Simulation summary

ZnLuGaSe2STe [No. 1] | PBEsol+U | conduction-band effective mass: 0.53 m_0
In2Al5P3Bi4 [No. 160] | SevenNet-0 (machine-learned potential) | Voigt–Reuss–Hill shear modulus: 14.72 GPa | E_VRH: 39.76 GPa | elastic modulus C11: 62.51 GPa | elastic modulus C12: 30.45 GPa | elastic modulus C13: 35.51 GPa | elastic modulus C33: 74.79 GPa